{"compound": "La3ErO6", "space_group": "R-3", "system": "window: 120 400", "method": "r2SCAN", "ν of the strongest IR band within 120–400 cm⁻¹ [1/cm]": 264, "band strength A of the most intense infrared absorption within 120–400 cm⁻¹ [km/mol per formula unit]": 3204, "volume-normalised total infrared band strength in the range 120–400 cm⁻¹ [km/mol per Å³]": 50.45, "strength of the most intense infrared absorption line from 120 to 400 cm⁻¹, normalised to the whole-spectrum total [%]": 36, "highest Γ-point phonon frequency without LO–TO splitting [1/cm]": 567}